Computed values

crystal  space group  case  functional  remark  top zone-centre optical mode [1/cm]
cubic rhenium trioxide  -  at 5 GPa  DFT (PBEsol)  without LO-TO splitting  753
Ga2AlNAs2  I-4m2  -  DFT (PBEsol)  without LO-TO splitting  456
half-Heusler zirconium nickel tin  -  -  DFT (PBEsol)  without LO-TO splitting  231
Pt2CuAl  P4/mmm  -  DFT (PBEsol)  without LO-TO splitting  266
Mg3NF3  Pm-3m  +2.4% biaxial strain in the (111) plane, other dimensions held  DFT (PBE)  without LO-TO splitting  534
Ni3Si  Pm-3m  +1.6% uniaxial strain along [111], other dimensions held  PET-MAD-S 1.6 (machine-learned potential)  without LO-TO splitting  321
rosiaite-type strontium metaantimonate  -  -  PET-OMat-S (machine-learned potential)  without LO-TO splitting  632
hexagonal Cd-Pt compound CdPt  P6̄m2  -  DFT (PBEsol)  without LO-TO splitting  188